1. Sr5MgS6 (space group C2/m), -2.4% uniaxial strain along [010]: GLLB-SC calculated lowest direct band-gap energy E_dir 5.301 eV
2. tetragonal TaNi₂Ag (space group P4/mmm): DFT-HSE06 formation energy per atom 0.02 eV atom⁻¹